First-principles data

crystal & system & method & remark & BE(Si 2p3/2) relative to E$_{vac}$ of the surface prior to adsorption (single-line experimental calibration) [eV] & Si 2p3/2 binding energy shift relative to the substrate peak [eV] \\
\hline
pristine p(2×2)-reconstructed Si(100) with buckled dimers & surface Si atom (bonded to 3 Si, and to I of the adsorbate; 0.5 Å below the adsorbate-free surface's top heavy atom) beside intact adsorbed SiH2I2, adsorbate coverage of 0.85 per nm² & PBEsol ΔSCF on r²SCAN+rVV10 geometries & its lab check passed, but had no case like this; at best metastable, as a reacted form is lower & 104.88 & 0.54 \\